Q: What does DFT-PBE give for Ba₂CrMoF₆ (I4/mmm)?
A: The ΔHf is -2.15 eV/atom.

Q: What does DFT-r2SCAN give for NaVO2 (C2/m)?
A: The computed smallest direct band-gap energy Eg,dir is 0.50 eV.

Task: estimate the DFT-r2SCAN result for Na₅Ag₂F₈ (Immm).
Answer: site magnetic moment (max.) 0.41 μ_B and magnitude of the spin polarisation P at the Fermi energy 65 %

Task: estimate the DFT-PBE result for Sc₂Zr₅O₁₃ (P1).
Answer: cell volume per atom 11.7 A^3/atom

Q: What does DFT-r2SCAN give for Hf₆Rh₇Al₁₆ (Fm-3m)?
A: The ΔHf is -0.86 eV/atom.

Task: estimate the DFT-HSE06 result for UB₂O₆ (C2/c).
Answer: computed smallest direct band-gap energy Eg,dir 4.77 eV

Q: What does DFT-PBE give for MgCr₂O₇ (P4₂/m)?
A: The ΔHf is -1.93 eV/atom.

Task: estimate the LDA against the same mixture result for CaS·2H2O (P4mm) (compare: mixture).
Answer: formation energy with respect to competing phases (LDA) 62 meV per atom

Task: estimate the r2SCAN+U+rVV10 result for Ruddlesden–Popper Sr₃V₂O₇.
Answer: cell volume per atom 12.5 A^3/atom

Task: estimate the r2SCAN+rVV10 result for half-Heusler ScPdBi.
Answer: cell volume per atom 22.3 A^3/atom

Task: estimate the DFT-PBE result for Na₂HfO₃ (P6₃/mcm).
Answer: magnetic moment per atom 0.00 Bohr magnetons per atom

Q: What does vdW-DF3-opt2 give for beta-Cu₂P₂O₇?
A: The ΔHf is -1.70 eV/atom.